First-principles data

According to r2SCAN+rVV10, RuO4 (C2/c) has an electron effective mass of 2.34 m_e.